First-principles data

formula, system, functional, remark, result
"β-Si3N4(0001) with 6.0 NH2 and 6.0 NH per nm², then modified (NH2 replaced by Cl: 0.7 per nm²)", "recoil ejection of Cl from the surface, primary knock-on atom Cl, 0.48 Å deeper than the outermost atom, 1 Cl–Si bond to the slab, directed along the normal toward vacuum, 1.50 nm² cell, 0 K", r²SCAN molecular dynamics, not checked against measurements, "outward kinetic energy of the emitted chlorine atom far from the surface, estimated for a recoil of 7.202 eV 1.19 eV"
slab of Si0.5Ge0.5(100)-(2×1) with one Cl at each end of every surface dimer, "recoil ejection of Cl from the surface, primary knock-on atom Cl, 0.11 Å deeper than the outermost atom, 1 Cl–Si bond to the slab, directed along the normal toward vacuum, 1.22 nm² cell, 0 K", r²SCAN molecular dynamics, not checked against measurements, "outward kinetic energy of the emitted chlorine atom far from the surface, estimated for a recoil of 5.278 eV 0.17 eV; outward kinetic energy of the emitted chlorine atom far from the surface, estimated for a recoil of 6.015 eV 1.11 eV"